Simulation summary

At the DFT-r2SCAN level, cubic LiIrCdH6 (F-43m) shows a volume of 8.7 Å³ per atom. According to DFT-r2SCAN, orthorhombic Tl2Pd3Se4 (Fmmm) has a volume of 24.7 Å³ per atom. At the DFT-r2SCAN level, tetragonal zinc indium telluride (I-4) shows a volume of 34.4 Å³ per atom. At the DFT-r2SCAN level, orthorhombic URhGa2 (Cmcm) shows a volume of 18.1 Å³ per atom.